Simulation summary

Compound & Space group & System & Theory & Remark & Result \\
\hline
cubic Mg4AlTaO8 & F-43m & point defect Mo_Ta, 1/4 substitution & DFT (r2SCAN) & - & net magnetic moment of the simulation cell (spin only) 1 μB \\
rhombohedral Sc3InO6 & R-3 & point defect Pb_Sc (site 1 of 2), 1/12 substitution & DFT-PBEsol & - & net magnetic moment of the simulation cell (spin only) 0.996 μB; largest local spin magnetic moment μ_spin 0.252 μB \\
ZnTe & Pmmn & In substituting for Zn (site 1 of 2), 1 in 12 & PBEsol+D3(BJ) & doubtful & net magnetic moment of the simulation cell (spin only) 0.219 μB; largest local spin magnetic moment μ_spin 0.029 μB \\
Rb2CdPb & Cmcm & In substituting for Pb, 1 in 8 & DFT (LDA) & doubtful & net magnetic moment of the simulation cell (spin only) 0.001 μB \\
rhombohedral ZnBi2MnO6 & R3 & point defect V_O^0 (3-fold site), periodic cell with 30 atoms & DFT (r2SCAN) & - & net magnetic moment of the simulation cell (spin only) 9 μB; largest local spin magnetic moment μ_spin 3.142 μB \\
3C-SiC & F-43m & Re substituting for Si, 1 in 27 & DFT (r2SCAN) & doubtful: the moment doesn't fit the electron count, so bands are partly filled on this k-mesh & net magnetic moment of the simulation cell (spin only) 2.333 μB; largest local spin magnetic moment μ_spin 1.003 μB \\
B-V2O5 & C2/c & point defect Cl_O (site 1 of 3), Cl doping level: 5% & DFT (r2SCAN) & - & net magnetic moment of the simulation cell (spin only) 1 μB; largest local spin magnetic moment μ_spin 0.654 μB \\
hexagonal Sr7H12Br2 & P-6 & point defect V_H^0 (14-fold site), periodic cell with 63 atoms & DFT-PBEsol & - & net magnetic moment of the simulation cell (spin only) 1 μB; largest local spin magnetic moment μ_spin 0.028 μB \\
CsPdO6I & P312 & neutral Cs interstitial, 27-atom cell & TASK & - & net magnetic moment of the simulation cell (spin only) 1.001 μB; largest local spin magnetic moment μ_spin 0.276 μB \\
orthorhombic Ba2InGaO5 & Ima2 & point defect Hg_Ga, 1/4 substitution & rMS-RPBEl & doubtful: the moment doesn't fit the electron count, so bands are partly filled on this k-mesh & net magnetic moment of the simulation cell (spin only) 0.778 μB; largest local spin magnetic moment μ_spin 0.099 μB \\
tetragonal Ba5Au2O8 & I4/mmm & point defect O_i^0, periodic cell with 30 atoms & optB88-vdW & doubtful: the moment doesn't fit the electron count, so bands are partly filled on this k-mesh & net magnetic moment of the simulation cell (spin only) 1.798 μB; largest local spin magnetic moment μ_spin 0.713 μB \\
SrCaTi2N4 & P4mm & neutral Ti vacancy (site 1 of 2), 32-atom cell & DFT-PBEsol & doubtful: the moment doesn't fit the electron count, so bands are partly filled on this k-mesh & net magnetic moment of the simulation cell (spin only) 3.111 μB; largest local spin magnetic moment μ_spin 0.686 μB \\